crystal & system & functional & closest intermolecular Mg···C contact [angstrom] \\
\hline
solid Mg4(OiPr)4(Me)4 & molecular crystal, space group P2/c, 2 formula units per primitive cell & rev-vdW-DF2 & 3.60 \\